Computed values

the reaction GeH2(GeH3)-GeH3 + H2O (Ge-Ge cleavage, aqueous, Ge cluster model) (+2 explicit H2O, pure H2O, direct, no adduct, not the lowest path found) was studied in ωB97M-V/C-PCM//B3LYP-D4 (remark: this method missed its lab check; rough, as a constrained structure stands in for a saddle; ωB97M-V's barriers for Ge and SiGe are far above those from measured etch rates), where its effective activation Gibbs energy at 25 °C (maximum rise above the lowest preceding minimum, reactants included) equals 196.7 kJ/mol. Within r2SCAN-D4/SMD//B3LYP-D4, the splitting of Y(OH)2(H2O)-OY(OH)2(H2O) (Y2O3 model cluster) at the Y–O bond by H2O2 (its O–O bond remaining unbroken) under aqueous conditions (extra explicit waters: 3, etchant: 1 M, path: new group binds to the metal first) (remark: this method missed its lab check; the metal has fewer neighbors than in many solids, so may react far more easily than its film; the metal may hold too few waters; ωB97M-V's barriers on metals are below measured ones; forms with a further bridge, which can be much lower, were left out) is found to have an overall free-energy barrier ΔG‡ (25 °C, largest climb from the reactants or any earlier minimum, even an off-pathway one) of 42.8 kJ/mol and a per-bond log10 TST rate (rate in s⁻¹) for 1 M etchant at T = 25 °C of 5.3. the Ge–O bond-breaking reaction between OH⁻ and GeF3-OSi(OH)3 (germanium silicate in the cluster approximation) under aqueous conditions (1 M etchant, 3 more waters treated explicitly, associative channel) was studied in PBE0-D3(BJ)/SMD//B3LYP-D4 (remark: this method missed its lab check), where its effective activation Gibbs energy at 25 °C (maximum rise above the lowest preceding minimum, reactants included) equals 40.6 kJ/mol and its per-bond log10 TST rate (rate in s⁻¹) for 1 M etchant at T = 25 °C equals 5.7. Within ωB97M-V/SMD//B3LYP-D4, the aqueous cleavage of the Si-H bond of Si(CH3)3-H (a cluster model of hydrogen-rich SiC or SiCO) by water (in neat water with 3 additional explicit waters, direct route without adduct formation) (remark: this method missed its lab check) is found to have an effective activation Gibbs energy at 25 °C (maximum rise above the lowest preceding minimum, reactants included) of 164.2 kJ/mol and a log10(k_Eyring/s⁻¹) per bond at 25 °C in pure water of -16.0. the aqueous cleavage of the Si-O bond of SiF-O at a corner of the cube Si8O12, whose other corners bear H (a cluster model of SiO2) by water (model with 3 extra explicit waters, reacting associatively in pure water) was studied in LC-ωPBE-D3(BJ)/SMD//B3LYP-D4 (remark: this method missed its lab check), where its effective activation Gibbs energy at 25 °C (maximum rise above the lowest preceding minimum, reactants included) equals 63.2 kJ/mol and its log10(k_Eyring/s⁻¹) per bond at 25 °C in pure water equals 1.7. the aqueous cleavage of the Si-O bond of Si(OH)2F-OSiH3 (a cluster model of SiO2) by H3PO4 with H3O⁺ (3 further explicit waters, etchant at 1 mol/L, its parts already together, associative path) was studied in LC-ωPBE-D3(BJ)/SMD//B3LYP-D4 (remark: this method missed its lab check), where its effective activation Gibbs energy at 25 °C (maximum rise above the lowest preceding minimum, reactants included) equals 68.8 kJ/mol and its log10 of the per-bond transition state theory rate in s⁻¹ at 25 °C with 1 M preformed etchant complex equals 0.7. the aqueous cleavage of the Zn-O bond of Zn(OH)(H2O)2-OZn(OH)(H2O)2 (a cluster model of an oxide of In, Ga, Zn or Sn, such as IGZO or ITO) by acetic acid (+3 explicit H₂O, c(etchant) = 1 mol/L, metal first coordinates the entering group, alternative to the most favorable path found) was studied in ωB97M-V/SMD//B3LYP-D4 (remark: this method missed its lab check; the metal has fewer neighbors than in many solids, so may react far more easily than its film; the metal may hold too few waters; ωB97M-V's barriers on metals are below measured ones; forms with a further bridge, which can be much lower, were left out), where its effective activation Gibbs energy at 25 °C (maximum rise above the lowest preceding minimum, reactants included) equals 38.5 kJ/mol. water attack on GeH3-OH with Ge–O bond rupture under aqueous conditions (model with 3 extra explicit waters, reacting associatively in pure water) was studied in LC-ωPBE-D3(BJ)/SMD//B3LYP-D4 (remark: this method missed its lab check), where its effective activation Gibbs energy at 25 °C (maximum rise above the lowest preceding minimum, reactants included) equals 98.3 kJ/mol and its log10(k_Eyring/s⁻¹) per bond at 25 °C in pure water equals -4.4. the reaction of H3O⁺(aq) with the low-k SiOCH model cluster Si(CH3)(OH)2-OSiH3 that hydrolyzes the Si–O bond (1 M etchant, 6 more waters treated explicitly, associative channel) was studied in ωB97M-V/C-PCM//B3LYP-D4 (remark: this method missed its lab check; probably too high, as the hydronium must stay beside the bond), where its effective activation Gibbs energy at 25 °C (maximum rise above the lowest preceding minimum, reactants included) equals 74.6 kJ/mol and its per-bond log10 TST rate (rate in s⁻¹) for 1 M etchant at T = 25 °C equals -0.3. Within PBE0-D3(BJ)/SMD//B3LYP-D4, Si-O bond breaking by F⁻ in the water-solvated Si(CH3)(OH)2-OSiH3 cluster model of a low-dielectric-constant organosilicate (1 M etchant, 6 more waters treated explicitly, associative channel) (remark: this method missed its lab check) is found to have an effective activation Gibbs energy at 25 °C (maximum rise above the lowest preceding minimum, reactants included) of 60.9 kJ/mol and a per-bond log10 TST rate (rate in s⁻¹) for 1 M etchant at T = 25 °C of 2.1. Within r2SCAN-D4/SMD//B3LYP-D4, the aqueous cleavage of the Si-Si bond of SiH(OSiH3)2-SiH3 (a cluster model of silicon's native oxide) by water (helped by NH3) (explicit solvation by 3 further H2O, 1 mol dm⁻³ etchant, associative mechanism as an alternative to the lowest route found) (remark: this method missed its lab check) is found to have an effective activation Gibbs energy at 25 °C (maximum rise above the lowest preceding minimum, reactants included) of 49.4 kJ/mol. the B-O bond-breaking reaction of water with the borosilicate glass model B(OH)2-OSi(OH)3 in aqueous solution (2 additional explicit water molecules, pure water, associative pathway, not the lowest one found) was studied in r2SCAN-D4/SMD//B3LYP-D4 (remark: this method missed its lab check), where its effective activation Gibbs energy at 25 °C (maximum rise above the lowest preceding minimum, reactants included) equals 58.4 kJ/mol. the wet step in which aqueous HF2⁻ breaks the Sn-O bond of Sn(OH)3-OSn(OH)2CH3 (tin-oxo resist cluster model) (extra explicit waters: 3, etchant: 1 M, path: new group binds to the metal first) was studied in ωB97M-V/SMD//B3LYP-D4 (remark: this method missed its lab check; the metal has fewer neighbors than in many solids, so may react far more easily than its film; the metal may hold too few waters; ωB97M-V's barriers on metals are below measured ones; forms with a further bridge, which can be much lower, were left out), where its effective activation Gibbs energy at 25 °C (maximum rise above the lowest preceding minimum, reactants included) equals 42.8 kJ/mol and its per-bond log10 TST rate (rate in s⁻¹) for 1 M etchant at T = 25 °C equals 5.3. the cleavage of the Ti–O bond by aqueous H2PO4⁻ in the Ti(OH)3-OTi(OH)3 cluster model of TiO2 (extra explicit waters: 3, etchant: 1 M, path: new group binds to the metal first) was studied in PBE0-D3(BJ)/SMD//B3LYP-D4 (remark: this method missed its lab check; the metal has fewer neighbors than in many solids, so may react far more easily than its film; the metal may hold too few waters; ωB97M-V's barriers on metals are below measured ones; forms with a further bridge, which can be much lower, were left out), where its overall free-energy barrier ΔG‡ (25 °C, largest climb from the reactants or any earlier minimum, even an off-pathway one) equals 63.4 kJ/mol and its per-bond log10 TST rate (rate in s⁻¹) for 1 M etchant at T = 25 °C equals 1.7. the aqueous oxidation of the Si-H bond of Si(OSiH3)(SiH3)2-H (a cluster model of silicon's native oxide) by H2O2 with HCl (3 further explicit waters, etchant at 1 mol/L, its parts already together, multistep oxidation) was studied in ωB97M-V/C-PCM//B3LYP-D4 (remark: this method missed its lab check), where its effective activation Gibbs energy at 25 °C (maximum rise above the lowest preceding minimum, reactants included) equals 121.4 kJ/mol and its log10 of the per-bond transition state theory rate in s⁻¹ at 25 °C with 1 M preformed etchant complex equals -8.5. the Si–N bond-breaking reaction between HF2⁻ and a cluster mimicking silicon nitride (Si(OH)3-NHSiH3) under aqueous conditions (1 M etchant, 4 more waters treated explicitly, associative channel) was studied in r2SCAN-D4/SMD//B3LYP-D4 (remark: this method missed its lab check; ωB97M-V's Si-N barriers are far below those from measured etch rates), where its effective activation Gibbs energy at 25 °C (maximum rise above the lowest preceding minimum, reactants included) equals 36.9 kJ/mol and its per-bond log10 TST rate (rate in s⁻¹) for 1 M etchant at T = 25 °C equals 6.3. Within PBE0-D3(BJ)/SMD//B3LYP-D4, the aqueous cleavage of the Ti-N bond of Ti(OOH)(OH)2-NHTi(OH)3 (a cluster model of titanium nitride in peroxide) by HF with H3O⁺ (microsolvated by 3 additional H2O, c(preassociated etchant) = 1 mol/L, entering ligand first adds to the metal center) (remark: this method missed its lab check; the metal has fewer neighbors than in many solids, so may react far more easily than its film; the metal may hold too few waters; ωB97M-V's barriers on metals are below measured ones; forms with a further bridge, which can be much lower, were left out) is found to have an effective activation Gibbs energy at 25 °C (maximum rise above the lowest preceding minimum, reactants included) of 31.5 kJ/mol and a log10 of the per-bond transition state theory rate in s⁻¹ at 25 °C with 1 M preformed etchant complex of 7.3. the rupture of the Si–N linkage of SiF3–N(SiH3)2 (a molecular model of silicon nitride) on reaction with the F⁻ ion in water (1 additional explicit water molecule(s), etchant 1 mol/L, associative pathway) was studied in PBE0-D3(BJ)/SMD//B3LYP-D4 (remark: this method missed its lab check; with so few waters the barrier may be far off; ωB97M-V's Si-N barriers are far below those from measured etch rates), where its effective activation Gibbs energy at 25 °C (maximum rise above the lowest preceding minimum, reactants included) equals 69.7 kJ/mol and its per-bond log10 TST rate (rate in s⁻¹) for 1 M etchant at T = 25 °C equals 0.6. the splitting of the silicon model compound SiH(SiH3)2-SiH3 at the Si-Si bond by the F⁻ anion in water (1 additional explicit water molecule(s), etchant 1 mol/L, associative pathway) was studied in DLPNO-CCSD(T)/CBS//B3LYP-D4 plus ωB97M-V/SMD solvation (remark: this method missed its lab check; with so few waters the barrier may be far off), where its effective activation Gibbs energy at 25 °C (maximum rise above the lowest preceding minimum, reactants included) equals 83.9 kJ/mol and its per-bond log10 TST rate (rate in s⁻¹) for 1 M etchant at T = 25 °C equals -1.9. Within LC-ωPBE-D3(BJ)/SMD//B3LYP-D4, Si–C bond cleavage in the low-k organosilicate cluster model Si(OH)F2–CH3 by two HF molecules in aqueous solution (3 additional explicit water molecules, 1 M preassociated etchant, alternative associative pathway, not the lowest path found) (remark: this method missed its lab check) is found to have an effective activation Gibbs energy at 25 °C (maximum rise above the lowest preceding minimum, reactants included) of 150.6 kJ/mol. Within PBE0-D3(BJ)/SMD//B3LYP-D4, the Si–O bond-breaking reaction in the etching of SiO2 by aqueous HF2⁻ with NH4⁺, modeled by the Si(OSiH3)(OH)F-OSiH3 cluster (microsolvated by 3 additional H2O, c(preassociated etchant) = 1 mol/L, associative path) (remark: this method missed its lab check) is found to have an effective activation Gibbs energy at 25 °C (maximum rise above the lowest preceding minimum, reactants included) of 44.8 kJ/mol and a log10 of the per-bond transition state theory rate in s⁻¹ at 25 °C with 1 M preformed etchant complex of 4.9. ethylenediamine-mediated hydrolysis of the organosilicate low-k model compound Si(OH)F2–CH3 at its Si–C bond in aqueous medium (1 M etchant, 3 more waters treated explicitly, associative channel) was studied in ωB97M-V/C-PCM//B3LYP-D4 (remark: this method missed its lab check), where its effective activation Gibbs energy at 25 °C (maximum rise above the lowest preceding minimum, reactants included) equals 150.2 kJ/mol and its per-bond log10 TST rate (rate in s⁻¹) for 1 M etchant at T = 25 °C equals -13.5. Within r2SCAN-D4/SMD//B3LYP-D4, the aqueous cleavage of the Sn-O bond of Sn(OH)3-OSn(OH)2CH3 (a cluster model of a tin-oxo resist) by F⁻ (3 further explicit waters, etchant at 1 mol/L, an alternative to the lowest path found, a path on which the metal first binds the new group) (remark: this method missed its lab check; the metal has fewer neighbors than in many solids, so may react far more easily than its film; the metal may hold too few waters; ωB97M-V's barriers on metals are below measured ones; forms with a further bridge, which can be much lower, were left out) is found to have an effective activation Gibbs energy at 25 °C (maximum rise above the lowest preceding minimum, reactants included) of 50.1 kJ/mol. Within ωB97M-V/SMD//B3LYP-D4, the oxidation of the Si–Ge bond in the SiGe cluster model Si(OH)3-GeH3 by ClO⁻ in water (3 additional explicit water molecules, 1 M etchant, single-step oxidation) (remark: this method missed its lab check; only the oxidant's O transfer was searched, and its Cl transfer may be much faster; ωB97M-V's barriers for Ge and SiGe are far above those from measured etch rates) is found to have an effective activation Gibbs energy at 25 °C (maximum rise above the lowest preceding minimum, reactants included) of 36.1 kJ/mol, a per-bond log10 TST rate (rate in s⁻¹) for 1 M etchant at T = 25 °C of 6.5 and a log_10 of the per-bond second-order Eyring rate constant (M⁻¹ s⁻¹) at 25 °C in the dilute limit of 6.5. the aqueous cleavage of the Si-O bond of Si(OH)2F-OH by two HF (3 further explicit waters, etchant at 1 mol/L, its parts already together, associative path) was studied in LC-ωPBE-D3(BJ)/SMD//B3LYP-D4 (remark: this method missed its lab check), where its effective activation Gibbs energy at 25 °C (maximum rise above the lowest preceding minimum, reactants included) equals 46.7 kJ/mol and its log10 of the per-bond transition state theory rate in s⁻¹ at 25 °C with 1 M preformed etchant complex equals 4.6. Ti–N bond scission in TiF3-NH2 (oxidized Ti nitride surface cluster) by aqueous H2O2 with retention of the O–O bond (extra explicit waters: 3, etchant: 1 M, path: new group binds to the metal first) was studied in r2SCAN-D4/SMD//B3LYP-D4 (remark: this method missed its lab check; the metal has fewer neighbors than in many solids, so may react far more easily than its film; the metal may hold too few waters; ωB97M-V's barriers on metals are below measured ones), where its effective activation Gibbs energy at 25 °C (maximum rise above the lowest preceding minimum, reactants included) equals 41.2 kJ/mol and its per-bond log10 TST rate (rate in s⁻¹) for 1 M etchant at T = 25 °C equals 5.6. the aqueous oxidation of the Al-N bond of AlCl2(H2O)-NH2 (a cluster model of AlN) by H2O2 (3 further explicit waters, etchant at 1 mol/L, multistep oxidation) was studied in r2SCAN-D4/SMD//B3LYP-D4 (remark: this method missed its lab check; B3LYP-D4 and ωB97M-V disagree, so the saddle may be misplaced; the metal has fewer neighbors than in many solids, so may react far more easily than its film; the metal may hold too few waters; ωB97M-V's barriers on metals are below measured ones), where its effective activation Gibbs energy at 25 °C (maximum rise above the lowest preceding minimum, reactants included) equals 116.7 kJ/mol and its per-bond log10 TST rate (rate in s⁻¹) for 1 M etchant at T = 25 °C equals -7.7. the aqueous cleavage of the Si-Si bond of SiH-Si at a corner of a ten-atom cage cut from silicon and capped with H, as on a (111) face (a cluster model of silicon) by acid hydrolysis with H3O⁺ (extra explicit H2O: 3, etchant: 1 mol/L, pathway: direct, no adduct) was studied in PBE0-D3(BJ)/SMD//B3LYP-D4 (remark: this method missed its lab check; probably too high, as the hydronium must stay beside the bond), where its effective activation Gibbs energy at 25 °C (maximum rise above the lowest preceding minimum, reactants included) equals 195.3 kJ/mol and its per-bond log10 TST rate (rate in s⁻¹) for 1 M etchant at T = 25 °C equals -21.4. Within PBE0-D3(BJ)/SMD//B3LYP-D4, the aqueous cleavage of the Si-Ge bond of Si(OH)F2-GeH3 (a cluster model of SiGe) by F⁻ (3 further explicit waters, etchant at 1 mol/L, associative path) (remark: this method missed its lab check; ωB97M-V's barriers for Ge and SiGe are far above those from measured etch rates) is found to have an effective activation Gibbs energy at 25 °C (maximum rise above the lowest preceding minimum, reactants included) of 50.6 kJ/mol and a per-bond log10 TST rate (rate in s⁻¹) for 1 M etchant at T = 25 °C of 3.9. the aqueous cleavage of the Si-O bond of Si(CH3)3-OH (a cluster model of a low-k organosilicate) by acid hydrolysis with H3O⁺ (3 further explicit waters, etchant at 1 mol/L, direct path with no adduct) was studied in PBE0-D3(BJ)/SMD//B3LYP-D4 (remark: this method missed its lab check; a lower path may exist; probably too high, as the hydronium must stay beside the bond), where its effective activation Gibbs energy at 25 °C (maximum rise above the lowest preceding minimum, reactants included) equals 73.1 kJ/mol and its per-bond log10 TST rate (rate in s⁻¹) for 1 M etchant at T = 25 °C equals 0.0. H3O⁺-assisted cleavage of the Si–O bond by HF in water for the Si(OH)3-OSi(OH)2F cluster model of SiO2 (microsolvated by 3 additional H2O, c(preassociated etchant) = 1 mol/L, associative path) was studied in r2SCAN-D4/SMD//B3LYP-D4 (remark: this method missed its lab check; a lower path may exist), where its effective activation Gibbs energy at 25 °C (maximum rise above the lowest preceding minimum, reactants included) equals 53.8 kJ/mol and its log10 of the per-bond transition state theory rate in s⁻¹ at 25 °C with 1 M preformed etchant complex equals 3.4. Si-C bond rupture in the SiF3-C2H5 model cluster by acid hydrolysis with H3O⁺(aq), representing a pristine or plasma-processed low-k film (1 M etchant, 3 more waters treated explicitly, associative channel) was studied in r2SCAN-D4/SMD//B3LYP-D4 (remark: this method missed its lab check; probably too high, as the hydronium must stay beside the bond), where its effective activation Gibbs energy at 25 °C (maximum rise above the lowest preceding minimum, reactants included) equals 161.4 kJ/mol and its per-bond log10 TST rate (rate in s⁻¹) for 1 M etchant at T = 25 °C equals -15.5.